{"formula": "wurtzite ZnO", "sg": "P63mc, hexagonal", "case": "N_O–Na_Zn center, in its lowest form at each charge", "xc": "DD-r2SCAN", "remark": "its two charges lie on unlike sites or axes; not checked against measurements", "transition level above valence band (+2/-1) [eV]": 1.36, "pressure coefficient of the transition level's height above the valence band (+2/-1) [meV/GPa]": -38, "pressure coefficient of the transition level's depth below the conduction band (+2/-1) [meV/GPa]": 53}
{"formula": "InAl3P4", "sg": "P-43m", "case": "vanadium (V, which isn't a vacancy) on In's site, an ordered alloy", "xc": "r2SCAN with HSE06 band edges", "remark": "less sure for a partly filled d or f shell; the host's gap may be too narrow; this method missed its lab check", "transition level above valence band (+1/0) [eV]": 0.33, "transition level below conduction band (+1/0) [eV]": 2.07, "transition level above valence band (0/-1) [eV]": 2.06, "transition level below conduction band (0/-1) [eV]": 0.34}
{"formula": "luzonite-type Ga0.75Al0.25As", "case": "point defect Co_Al, an ordered alloy", "xc": "r2SCAN with HSE06 band edges", "remark": "not converged with the cell's size; less sure for a partly filled d or f shell; this method missed its lab check", "transition level above valence band (0/-1) [eV]": 0.15, "transition level below conduction band (0/-1) [eV]": 1.52}
{"formula": "cubic diamond (C)", "case": "point defect Na_C, net spin 1 μB at charge -2 and 0 μB at charge -3", "xc": "HISS", "remark": "an unsure charge correction; this method missed its lab check", "transition level above valence band (-2/-3) [eV]": 5.28, "transition level below conduction band (-2/-3) [eV]": 0.74}
{"formula": "o-HfO2", "sg": "Pca21, orthorhombic", "case": "point defect P_i", "xc": "HSE06", "remark": "a lower state may be missing; the guest may have taken a host atom's site; the host's gap may be too narrow; this method missed its lab check", "transition level above valence band (-1/-3) [eV]": 4.15, "transition level below conduction band (-1/-3) [eV]": 1.94}
{"formula": "HfSiO4", "sg": "I41/amd", "case": "Ce on Hf's site", "xc": "DD-RSH-CAM", "remark": "less sure for a partly filled d or f shell; not checked against measurements", "transition level above valence band (0/-1) [eV]": 4.98, "transition level below conduction band (0/-1) [eV]": 3.91}
{"formula": "ordered Hf0.5Zr0.5O2", "sg": "Pc, monoclinic", "case": "N_O–Y_Hf center, an ordered alloy, in its lowest form at each charge", "xc": "r2SCAN", "remark": "its two charges lie on unlike sites or axes; not checked against measurements", "transition level above valence band (+3/+2) [eV]": 0.65, "pressure coefficient of the transition level's height above the valence band (+3/+2) [meV/GPa]": -16, "pressure coefficient of the transition level's depth below the conduction band (+3/+2) [meV/GPa]": 29}
{"formula": "rutile MgF2", "case": "point defect Pt_i", "xc": "HSE06", "remark": "a lower state may be missing; spin-orbit coupling matters here, and is left out; less sure for a partly filled d or f shell; the host's gap may be too narrow; this method missed its lab check", "transition level above valence band (0/-2) [eV]": 7.53, "transition level below conduction band (0/-2) [eV]": 1.93}
{"formula": "cubic Y2O3", "case": "Zr_Y–Va_O center, in its lowest form at each charge", "xc": "r2SCAN", "remark": "not checked against measurements", "transition level above valence band (+1/0) [eV]": 4.12, "pressure coefficient of the transition level's height above the valence band (+1/0) [meV/GPa]": 16, "pressure coefficient of the transition level's depth below the conduction band (+1/0) [meV/GPa]": 12}
{"formula": "2H-MoS2", "case": "point defect Au_i", "xc": "HSE06 + a hydrogenic model with r2SCAN's band mass", "remark": "a lower state may be missing; spin-orbit coupling matters here, and is left out; less sure for a partly filled d or f shell; this method missed its lab check", "transition level above valence band (+1/0) [eV]": 1.26, "transition level below conduction band (+1/0) [eV]": 0.09}
{"formula": "isolated Se adatom on an unsupported 1T-ZrSe2 monolayer", "xc": "dielectric-dependent range-separated hybrid r2SCAN", "remark": "one charge is never the lowest in HSE06 (negative U); a charge is only barely stable; such values missed their lab check", "transition level above valence band (+2/+1) [eV]": 0.23, "transition level below conduction band (+2/+1) [eV]": 1.59, "transition level relative to the vacuum level (+2/+1) [eV]": -6.26}
{"formula": "MgZn3Se4", "sg": "P-43m", "case": "interstitial Si, an ordered alloy", "xc": "G₀W₀@r2SCAN + r2SCAN relaxation energies", "remark": "a lower state may be missing; a charge may not be stable; the host's gap may be too narrow; not converged with the cell's size; not checked against measurements", "transition level above valence band (0/-1) [eV]": 3.02}
{"formula": "4H-SiC", "case": "S_C–H_i center, on the quasi-cubic site of C, net spin 0 μB at charge +3 and 1 μB at charge +2", "xc": "HSE06", "remark": "it has rearranged away from the named sites; one charge is never the lowest (negative U); the pair isn't bound at some charges", "transition level above valence band (+3/+2) [eV]": 1.53, "transition level below conduction band (+3/+2) [eV]": 1.61}
{"formula": "interstitial Rh in H-free amorphous SiOC at 9% C", "case": "mean over cells' lowest sites", "xc": "DD-PBE0 on r2SCAN geometries", "remark": "not checked against measurements; the glass is a bond-switching model; this method may prefer other sites", "transition level above valence band (+3/+2) [eV]": 0.73, "transition level above valence band (+2/+1) [eV]": 2.05, "transition level above valence band (+1/0) [eV]": 3.84, "transition level above valence band (0/-1) [eV]": 4.79}
{"formula": "ZrSiO4", "sg": "I41/amd", "case": "N on O's site next to Y on Zr's site, in its lowest form at each charge", "xc": "HSE06", "remark": "the pair may not be bound; not checked against measurements", "transition level above valence band (-1/-2) [eV]": 2.98, "pressure coefficient of the transition level's height above the valence band (-1/-2) [meV/GPa]": 9, "pressure coefficient of the transition level's depth below the conduction band (-1/-2) [meV/GPa]": 18}
{"formula": "rutile GeO2", "sg": "P42/mnm", "case": "Ir on Ge's site", "xc": "HSE06", "remark": "spin-orbit coupling matters here, and is left out; less sure for a partly filled d or f shell; the host's gap may be too narrow", "transition level above valence band (+1/0) [eV]": 1.43, "transition level below conduction band (+1/0) [eV]": 2.34, "transition level above valence band (0/-1) [eV]": 2.81, "transition level below conduction band (0/-1) [eV]": 0.97}
{"formula": "rhombohedral LaAlO3", "case": "point defect N_i", "xc": "r2SCAN with HSE06 band edges", "remark": "a lower state may be missing; the guest may have taken a host atom's site; r2SCAN misplaces the host's 4f levels; the host's gap may be too narrow", "transition level above valence band (-1/-3) [eV]": 4.33, "transition level below conduction band (-1/-3) [eV]": 0.99}
{"formula": "low quartz (SiO2)", "case": "Zr_Si–H_i center, in its lowest form at each charge", "xc": "HSE06", "remark": "not checked against measurements", "transition level above valence band (+1/-1) [eV]": 4.88, "pressure coefficient of the transition level's height above the valence band (+1/-1) [meV/GPa]": 32, "pressure coefficient of the transition level's depth below the conduction band (+1/-1) [meV/GPa]": 73}
{"formula": "c-Si", "case": "C_Si–Na_i center, net spin 1 μB at charge 0 and 0 μB at charge -1", "xc": "DD-r2SCAN", "remark": "one charge is never the lowest (negative U); the pair isn't bound at some charges", "transition level above valence band (0/-1) [eV]": 0.77, "transition level below conduction band (0/-1) [eV]": 0.38}
{"formula": "CaF2", "sg": "Fm-3m", "case": "O on F's site next to O on F's site, in its lowest form at each charge", "xc": "DD-r2SCAN", "remark": "not checked against measurements", "transition level above valence band (+2/+1) [eV]": 4.48, "pressure coefficient of the transition level's height above the valence band (+2/+1) [meV/GPa]": -50, "pressure coefficient of the transition level's depth below the conduction band (+2/+1) [meV/GPa]": 121}
{"formula": "orthorhombic Sb2Se3", "case": "point defect Si_Se, on the 4c site with 3 Sb neighbours at a mean 2.87 Å", "xc": "r2SCAN+rVV10 with HSE06 band edges", "transition level above valence band (+4/+2) [eV]": 0.50, "transition level below conduction band (+4/+2) [eV]": 0.92, "transition level above valence band (+2/0) [eV]": 0.69, "transition level below conduction band (+2/0) [eV]": 0.72, "transition level above valence band (0/-2) [eV]": 0.98, "transition level below conduction band (0/-2) [eV]": 0.43}
{"formula": "ordered Mg0.75Cd0.25Te", "sg": "P-43m, cubic", "case": "point defect Zn_i, an ordered alloy", "xc": "r2SCAN+rVV10 with HSE06 band edges", "remark": "a lower state may be missing; spin-orbit coupling matters here, and is left out; the host's gap may be too narrow", "transition level above valence band (+2/0) [eV]": 1.63, "transition level below conduction band (+2/0) [eV]": 1.13}
{"formula": "ordered Ga0.75Al0.25P", "sg": "P-43m, cubic", "case": "point defect Li_Al, an ordered alloy", "xc": "HSE06", "remark": "not converged with the cell's size; a charge may not be stable", "transition level above valence band (0/-1) [eV]": 0.39, "transition level below conduction band (0/-1) [eV]": 1.90, "transition level above valence band (-1/-2) [eV]": 0.60, "transition level below conduction band (-1/-2) [eV]": 1.68}
{"formula": "monoclinic Ga2O3", "case": "N_O–Zr_Ga center, in its lowest form at each charge", "xc": "DD-r2SCAN", "remark": "the pair may not be bound; not checked against measurements", "transition level above valence band (+2/+1) [eV]": 1.78, "pressure coefficient of the transition level's height above the valence band (+2/+1) [meV/GPa]": -3, "pressure coefficient of the transition level's depth below the conduction band (+2/+1) [meV/GPa]": 48}
{"formula": "ZnTe", "sg": "F-43m, cubic", "case": "point defect Nb_Zn", "xc": "DD-RSH-CAM", "remark": "spin-orbit coupling matters here, and is left out; less sure for a partly filled d or f shell", "transition level above valence band (+1/0) [eV]": 1.57, "transition level below conduction band (+1/0) [eV]": 1.23, "transition level above valence band (0/-2) [eV]": 2.50, "transition level below conduction band (0/-2) [eV]": 0.31}
{"formula": "an extra Co atom in amorphous GeSe", "case": "mean over cells' lowest sites", "xc": "PBEsol on r2SCAN geometries", "remark": "not checked against measurements; a learned potential made the glass; charge or spin leaves the guest in some cells", "transition level above valence band (+3/+1) [eV]": 0.14}
{"formula": "zinc-blende GaP", "sg": "F-43m, cubic", "case": "Cd_Ga–Mg_Ga center, in its lowest form at each charge", "xc": "DD-r2SCAN", "remark": "not checked against measurements", "transition level above valence band (0/-1) [eV]": 0.10, "pressure coefficient of the transition level's height above the valence band (0/-1) [meV/GPa]": 2, "pressure coefficient of the transition level's depth below the conduction band (0/-1) [meV/GPa]": -20}
{"formula": "interstitial O in amorphous InGaZnO4", "case": "at a site where it rests at charge 0 as a peroxide ion, with O bonded to Ga at 1.87 Å, Zn at 2.24 Å, and O bonded to Zn at 2.02 Å, Zn at 2.17 Å, In at 2.31 Å", "xc": "r2SCAN", "remark": "a learned potential made the glass; not checked against measurements, and a related check on crystals missed; one site in one model; includes a lasting rearrangement of the glass", "transition level above valence band (0/-2) [eV]": 0.68}
{"formula": "substitutional Al on the W site next to S vacancy in freestanding 2H-WS2 monolayer", "xc": "dielectric-dependent range-separated hybrid r2SCAN", "remark": "a charge is only barely stable; such values missed their lab check", "transition level above valence band (-1/-2) [eV]": 2.78, "transition level below conduction band (-1/-2) [eV]": 0.15, "transition level relative to the vacuum level (-1/-2) [eV]": -3.65}
{"formula": "alpha-GaN", "case": "As_N–Cd_Ga center, in its lowest form at each charge", "xc": "DD-r2SCAN", "remark": "the pair may not be bound; its two charges lie on unlike sites or axes; not checked against measurements", "transition level above valence band (0/-1) [eV]": 1.82, "pressure coefficient of the transition level's height above the valence band (0/-1) [meV/GPa]": 9, "pressure coefficient of the transition level's depth below the conduction band (0/-1) [meV/GPa]": 28}
{"formula": "bixbyite In2O3", "case": "N_O–H_i center, net spin 1 μB at charge +3 and 0 μB at charge +2, in a metastable form at charge +2", "xc": "DD-r2SCAN", "remark": "it has rearranged away from the named sites; one charge is never the lowest (negative U); the pair isn't bound at some charges", "transition level above valence band (+3/+2) [eV]": 1.83, "transition level below conduction band (+3/+2) [eV]": 1.69}
{"formula": "monoclinic ZrO2", "case": "point defect Mn_Zr, net spin 4 μB at charge -1 and 5 μB at charge -2", "xc": "r2SCAN", "remark": "this method missed its lab check", "transition level above valence band (-1/-2) [eV]": 2.39, "transition level below conduction band (-1/-2) [eV]": 1.76}